DFT results

Calculations on the reaction O-SiMe2(NMe2)* + H → O-SiMe(NMe2)* + CH4 (ligand's removal by a hydrogen atom; following O-H* + SiMe2(NMe2)2 → O-SiMe2(NMe2)* + HNMe2; the grafted Si is bonded to one O of the surface) on α-cristobalite SiO₂(101) with single silanols (one OH per surface Si) at 4.9 per nm² (periodic surface cell, 1.63 nm²) with transition-state theory on rev-vdW-DF2//r2SCAN+rVV10 (remark: not checked against measurements) yield a log10 r (r in s⁻¹ per free site), from the gas phase at 1 Torr and 100 °C of -7.8, a log10 r (r in s⁻¹ per free site), from the gas phase at 1 Torr and 200 °C of -5.0, a log10 r (r in s⁻¹ per free site), from the gas phase at 1 Torr and 300 °C of -3.2 and a log10 r (r in s⁻¹ per free site), from the gas phase at 1 Torr and 400 °C of -2.0.
With transition-state theory on HSE06-D3(BJ)//r2SCAN+rVV10 with a CCSD(T) cluster correction, we obtain for the etch step H(g) → H (on its neighbour Si), with the surface's Si-Si parted (the first reaction of H• near the Si-Si back bond of (*Si)2(*SiCl)SiCl) on silicon (100)-(2×1) with a single chlorine on each dimer atom (1.18 nm^2 surface supercell) (remark: this method missed its lab check on barriers; a lower path may exist; another bond may react more easily; semilocal DFT tends to lower or remove radicals' barriers; the saddle may be that of another motion) a log10 r (r in s⁻¹ per free site) from the gas phase at 1 Torr, 25 °C of 4.2, a log10 r (r in s⁻¹ per free site) from the gas phase at 1 Torr, 250 °C of 4.7 and a log10 r (r in s⁻¹ per free site) from the gas phase at 1 Torr, 600 °C of 4.9.